Si at the Σ11 (113)[1-10] STGB in fcc Cu (Cu-site substitution, solute areal density 1.18 nm⁻²) was studied in LAK + Landauer transport (remark: the same calculation in r2SCAN missed its lab check on pure metals' clean boundaries; may not be converged), where its change in specific resistance relative to the clean grain boundary equals 0.061 fΩ m², its area-specific resistance equals 0.128 fΩ m², its mean reflection coefficient for electrons equals 12.7 % and its area-normalized Landauer conductance equals 0.9885 ×10¹⁵ S/m². Within transition-state theory on r²SCAN+rVV10, the etch step (*Ge)3GeH + NH3(g) → (*Ge)2GeH(NH2) + *GeH (NH3 breaking the Ge-Ge back bond) on Ge(111) surface with each topmost Ge atom bonded to one H atom (in-plane cell area of 1.25 nm²) (remark: this method missed its lab check on barriers) is found to have a log₁₀[r(1 Torr, 25 °C)/s⁻¹] for reaction from the gas phase (r per free site) of -28.6, a log₁₀[r(1 Torr, 250 °C)/s⁻¹] for reaction from the gas phase (r per free site) of -15.2, a log₁₀[r(1 Torr, 600 °C)/s⁻¹] for reaction from the gas phase (r per free site) of -7.9 and a common logarithm of the rate coefficient in s⁻¹ for crossing the barrier from the adsorbed state at 25 °C of -22.2. Within PBE0-D3(BJ)//ωB97X-D3(BJ), the gas-phase dissociative ionization e⁻ + MoCpH(CO)3 → MoH(CO)3⁺ + Cp + 2 e⁻ (remark: not checked against measurements) is found to have an E_th (thermochemical, 0 K) of 12.17 eV. A Li interstitial (Li_i) in cuprite (Cu2O) (at the global minimum of its migration energy profile) was studied in PBEsol (remark: not checked against measurements), where its lowest principal value of the defect elastic dipole, q = +1, Fermi energy at the valence-band maximum (expansion positive) equals -9.2 eV, its intermediate principal value of the force dipole tensor (elastic dipole, positive for dilation of the crystal) in the +1 charge state, E_F at the valence band top equals -8.4 eV and its largest elastic dipole eigenvalue at charge +1, Fermi energy at the valence-band maximum (positive if the lattice expands) equals -5.7 eV. Within harmonic transition-state theory on r²SCAN+rVV10//rev-vdW-DF2, splitting of Mo(C2H5)I3* into co-products MoI3* and C2H5* on the (110) face of molybdenum (remark: the same calculation in rev-vdW-DF2 missed its lab check on barriers; a bond is so stretched that an adsorbate may be little more than its pieces; the barrier may be too low, as DFT didn't follow the whole path) is found to have a common logarithm of the rate constant of the back reaction in s⁻¹ per site, at 300 °C and unit coverages of 5.5. Within harmonic transition-state theory on RPBE//rev-vdW-DF2, CH3N* → CH3* + N* on Ir(111) is found to have a base-10 logarithm of the forward reaction rate constant in s⁻¹ at 200 °C of -5.3, a base-10 logarithm of the forward reaction rate constant in s⁻¹ at 300 °C of -2.0, a base-10 logarithm of the forward reaction rate constant in s⁻¹ at 400 °C of 0.3 and a common logarithm of the rate constant of the back reaction in s⁻¹ per site, at 300 °C and unit coverages of -0.1. Interstitial As in rutile GeO2 (P42/mnm) was studied in r²SCAN with HSE06 band edges (remark: a lower state may be missing; such peaks were too low in GaN), where its free-to-bound emission peak (radiative hole capture, initial q = +1) equals 1.59 eV. an isolated Ru adatom on W(110) with 25% Mo in the top layer was studied in transition-state theory on RPBE with r²SCAN+rVV10's prefactor (remark: not checked against measurements; the added element's arrangement is assumed), where its adatom hop rate per path along the easy diffusion direction at 25 °C equals 0.00040 s⁻¹, its adatom hop rate per path along the easy diffusion direction at 100 °C equals 0.57 s⁻¹, its adatom hop rate per path along the easy diffusion direction at 250 °C equals 2300 s⁻¹ and its adatom hop rate per path along the easy diffusion direction at 400 °C equals 230000 s⁻¹. Within rev-vdW-DF2//r²SCAN+rVV10, SiMe3(NMe2) adsorbed on Si(100)-(2×1), with one F on each dimer atom (molecular adsorption, coverage 0.85 nm⁻²) (remark: not checked against measurements) is found to have an energy of adsorption, negative when adsorption is favorable of -0.54 eV. A H interstitial paired with a La-for-Hf substitution (H_i–La_Hf) in monoclinic HfO2 (net spin moment: 0 μB for charge 0, 1 μB for charge -1) was studied in HISS (remark: one charge is never the lowest (negative U); such values missed their lab check), where its vertical optical ionization energy, electron to the conduction band, initial charge state -1 equals 1.33 eV. Within r2SCAN, vacancy-mediated Mo diffusion in ZrB2 (#191) (Zr-site substitutional–vacancy pair, vacancy also on the Zr site) (remark: not checked against measurements; activation energies built on it missed their lab check) is found to have a barrier to migration parallel to the (001) plane of 6.34 eV, an E_m (3D), upper bound of 8.41 eV and a highest saddle-point energy for solute jumps, relative to the most stable solute–vacancy pair of 6.34 eV. the gas-phase protolysis MoF6 + HI → MoF5I + HF was studied in transition-state theory with Eckart tunneling on CCSD(T)//ωB97X-D3(BJ) (remark: the same calculation in ωB97M-V missed its lab check on rates; its basis overbinds saddles with such heavy atoms, so the barrier is probably too low), where its log10(k_∞/cm³ molecule⁻¹ s⁻¹) at 100 °C equals -27.9, its log10(k_∞/cm³ molecule⁻¹ s⁻¹) at 200 °C equals -24.7, its log10(k_∞/cm³ molecule⁻¹ s⁻¹) at 300 °C equals -22.5 and its log10(k_∞/cm³ molecule⁻¹ s⁻¹) at 400 °C equals -21.0. Within HSE06, a C-for-Si substitution paired with a C-for-N substitution (CSi–CN) in β-Si3N4 (charge 0, spin 1/2, on the N site with 3 Si at a mean 1.73 Å, about Cs symmetry, nucleus: N with 3 Si at 1.73 to 1.74 Å, 2.93 Å from the atom with the most spin, mean of 2 alike) is found to have a ¹⁴N principal hyperfine coupling constant (smallest in magnitude) of 1.02 MHz, a ¹⁴N principal hyperfine coupling constant (middle by magnitude) of 1.06 MHz, a largest-magnitude principal value of the ¹⁴N hyperfine tensor of 3.25 MHz and a core contribution to A_iso(¹⁴N) of -0.53 MHz. Within r²SCAN+rVV10, a C atom (bonded to 3 H and As; one of 3 alike) of gaseous trimethylarsine (AsMe3) (in the isolated-molecule limit) is found to have an internuclear distance of the carbon-hydrogen bond of 1.09 angstrom and an internuclear distance of the carbon-arsenic bond of 1.97 angstrom. One HCl molecule in BPSG with an atomic ratio B:P:Si = 3:2:14 (modeled as Si28B6P4O75) (at the bottleneck window of one cell, a ring made up of 8 Si, 2 B, 1 P and 11 O, centered 1.31 Å from the nearest atom of the guest-free glass, shortest contact r(H···O) = 2.19 Å) was studied in r²SCAN on r²SCAN+rVV10 geometries (remark: not checked against measurements; the glass is a bond-switching model; for the intact gas, which may also react with the glass), where its permeation activation energy E_P (maximum along the most favorable pathway through the glass, measured from the free gas) equals 1.55 eV and its E_TS − E_min for diffusion (TS: highest point of the easiest path through the glass, min: lowest-energy site) equals 1.70 eV. GaN (wurtzite), Mg content 4.17% and Hf content 4.17% of cation sites (fully relaxed, single Ga44Mg2Hf2N48 SQS) was studied in HSE06 (remark: the same calculation in r2SCAN+rVV10 missed its lab check), where its ε_∞ perpendicular to c equals 5.12 and its optical dielectric constant along the c-axis equals 5.28. CHCCC adsorbed on Ru(10-15) was studied in rev-vdW-DF2, where its smallest bond length between C of the adsorbate and Ru of the surface equals 2.09 angstrom, its maximum C–C bond distance in the adsorbate equals 1.39 angstrom and its C-H bond length of the adsorbed species equals 1.10 angstrom. Bis(ethylcyclopentadienyl)ruthenium adsorbed on a full inhibitor layer of aniline (bound by aniline + OH* → C6H6N* + H2O; 2.3 per nm²), less one molecule per cell, on hydroxylated monoclinic ZrO2(-111) with 4.5 bridging OH nm⁻² (supercell area of 1.33 nm²) was studied in HSE06-D3(BJ)//r²SCAN+rVV10 (remark: not checked against measurements), where its adsorption energy of the intact molecule, negative when bound equals -1.45 eV. Within r²SCAN+rVV10, ZB ZnO containing 8.33% lithium and 8.33% gallium (cation basis) (fully relaxed, single Zn40Li4Ga4O48 SQS) (remark: not checked against measurements) is found to have an a of 4.519 angstrom. N in place of one Si atom 1.9 Å below the Si-terminated PtSi(011) surface (axes b < a < c, N relaxes off the site) was studied in BEEF-vdW on rescaled rev-vdW-DF2 geometries (remark: the same calculation in rev-vdW-DF2 missed its lab check on pure metals; metastable, as a structure with a displaced host atom lies lower; reference state: a whole plane shifted sideways, so it may depend on the slab's size), where its E_segr from a like site at 5.1 Å depth to this site (negative if exothermic) equals 0.10 eV. Pt in place of one Mo atom 2.3 Å below the Mo/Si-terminated tetragonal MoSi2(110) surface was studied in rev-vdW-DF2 (remark: this method missed its lab check on pure metals), where its substitutional formation energy E_form (Pt supplied by solid platinum, Mo removed to solid molybdenum) equals 1.33 eV and its E_segr from a like site at 4.6 Å depth to this site (negative if exothermic) equals -0.48 eV. A Zn atom (bonded to 4 O; 2.87 Å from the defect) at an O vacancy holding two H (charge 0; as two H on metals; the missing O was bonded to 2 In and 1 Zn; nearest metals In at 2.0 Å, In at 2.1 Å, Zn at 2.2 Å, Ga at 2.9 Å and Zn at 3.3 Å) in amorphous InGaZnO4 quenched at 3 K/ps was studied in HSE06 on r²SCAN geometries (remark: such values missed their lab check; a learned potential made the glass; the sign means little, as η is near 1), where its ⁶⁷Zn quadrupolar coupling constant C_Q equals 30.0 MHz. Within DD-PBE0, the O-site N dopant in amorphous InGaZnO (In/Ga/Zn = 4/1/1) (O site, d(O–In) = 2.05, 2.18, 2.26, 2.46 Å in the pristine structure) (remark: a learned potential made the glass; not checked against measurements, and a related check on crystals missed; a single hole may be bound too weakly; one site in one model) is found to have a (+1/0) donor level below the conduction band of 0.87 eV, a (0/-1) acceptor level below the conduction band of 0.50 eV, a (+1/0) donor level above the valence band of 2.09 eV and a (0/-1) acceptor level above the valence band of 2.46 eV. Within rev-vdW-DF2, RhF5 on Rh(111) (remark: this method missed its lab check) is found to have an E_ad (negative = bound) of -4.71 eV and an E_form (ref. Rh(s), HF(g), H2(g)) of 1.89 eV. The reaction Mg (adatom) + Ga (top layer) → Mg (top layer) + Ga (adatom) (an adatom's exchange into the top layer) on clean GaAs(110) (1.35 nm² cell) was studied in transition-state theory on r²SCAN+rVV10 (remark: not checked against measurements), where its log10(k/s⁻¹) at 400 °C equals 4.5, its log10(k/s⁻¹) at 550 °C equals 6.1 and its log10(k/s⁻¹) at 700 °C equals 7.2. Within LAK ΔSCF on r²SCAN geometries, an O atom (neighbours Ga at 1.84 Å (which has 4 O), Ga at 1.85 Å (4 O), In at 2.10 Å (6 O)) in a-InGaO (In:Ga = 1:1) (melt-quench model no. 4, without defects) (remark: not checked against measurements; a learned potential made the glass) is found to have an O 1s chemical shift in binding energy, referenced to the average of all O sites in the defect-free film of 0.25 eV. Within r²SCAN+rVV10, the reaction O-H* + Ru(EtCp)(dmpd) → O-Ru(EtCp)* + Hdmpd (Ru(EtCp)(dmpd) = (2,4-dimethylpentadienyl)(ethylcyclopentadienyl)ruthenium) at a full inhibitor layer of acetic acid (bound by AcOH + OH* → C2H3O2* + H2O; 3.4 per nm²) on amorphous SiO2 with 4.1 OH/nm² (supercell area of 1.45 nm²) (remark: not checked against measurements; from a constrained structure, not a true saddle; one patch of a glass that a learned potential made; the slab has a lower form) is found to have a transition-state level, with the zero of energy at the separated reactants of 1.03 eV and a transition-state energy difference between the inhibited and uninhibited surfaces (inhibited − uninhibited, each at its best site) of 1.58 eV. Within PBEsol, cerium-doped Hf0.25Zr0.75O2 in the polar Pca2_1 phase, Ce on 3.12% of cation sites (fully relaxed, single Zr24Hf7CeO64 SQS) (remark: not checked against measurements) is found to have a Hill average of the bulk modulus, K_H of 209 GPa and a shear modulus G (VRH) of 104 GPa. An O atom (bonded to 3 In and 1 Ga at 1.88 to 2.38 Å) in amorphous In-Ga-Zn oxide (In:Ga:Zn = 3:1:1) (defect-free, quenched sample 1) was studied in r2SCAN (remark: such values missed their lab check; a learned potential made the glass), where its nuclear quadrupole coupling constant C_Q of ¹⁷O equals -2.18 MHz and its electric-field-gradient (EFG) asymmetry η equals 0.47. Within RPBE on rescaled rev-vdW-DF2 geometries, a layer of atomic F on the Al/Ir-terminated IrAl(110) surface (θ_F = 9.8 atoms/nm²) (remark: the same calculation in rev-vdW-DF2 missed its lab check on pure metals; the layer reconstructs the surface, and other reconstructions may be lower) is found to have a mean adsorption energy per F atom (F taken from gaseous HF minus ½ H2, negative if exothermic) of -0.51 eV. gaseous CuH(hfac)⁻ (singlet, anion of: (hexafluoroacetylacetonato)hydridocopper) was studied in ωB97X-D3(BJ), where its zero-point vibrational energy (ZPVE) equals 1.956 eV. Within ωB97M-V//ωB97X-D3(BJ), the gas-phase dissociative ionization e⁻ + WOCl4(OMe2) → WOCl3(OMe2) + Cl⁺ + 2 e⁻ (remark: not checked against measurements) is found to have an E_th (thermochemical, 0 K) of 15.44 eV.